- Ac6WO12 (R-3): DFT-r2SCAN Wulff-shape surface energy Σγ_hkl A_hkl/ΣA_hkl 0.67 J/m2, Wulff area fraction of the main facet family 69 %, flatness of the Wulff polyhedron 1, elongation of the Wulff polyhedron 1.07, equilibrium crystal shape (ECS) sphericity Ψ 0.87, formation energy of a 5 nm nanoparticle -3.329 eV atom⁻¹
- MgCdAs4 (P21/c): G0W0 with spin-orbit coupling computed bandgap energy 0.88 eV
- SrPdF6 (R-3): DFT-HSE06 computed bandgap energy 4.52 eV
- Zr7Ni4As8 (Pm): DFT-r2SCAN ρ 7.08 g/cm3, cohesive energy of the solid 5.33 eV atom⁻¹, density of states at the Fermi energy 0.416 per eV per atom
- Mg2Sn7Te10 (P-3m1): DFT-r2SCAN V/N 33.2 Å^3/atom
- KW4N6 (Pmm2): DFT-r2SCAN V/N 12.7 Å^3/atom
- BaIr2As2 (I4/mmm), (001)-oriented surface: r²SCAN+rVV10 γ_surf 0.78 J/m2
- MnSnO4 (P21/c), (011)-oriented surface: HSE06, as a correction to r²SCAN+rVV10 HSE06-calculated ionization energy (IE) 8.65 eV, depth of the HSE06 conduction band edge below the vacuum level at the most stable surface 6.03 eV